We ran DFT-PBE on C15 CaPt2 [Fd-3m] (at 1.5 GPa) and found that its atomic volume is 19 Å³/atom.
When Bi2ZnSr2 [Ibam] is calculated with DFT-r2SCAN, the atomic volume is 34 Å³/atom.
We ran DFT-PBEsol on FeVN2 [P-4m2] (-3% uniaxial strain parallel to [100]) and found that its atomic volume is 10 Å³/atom.
We ran r2SCAN+D3(BJ) on ruthenium tetraoxide [C2/c] and found that its atomic volume is 15 Å³/atom.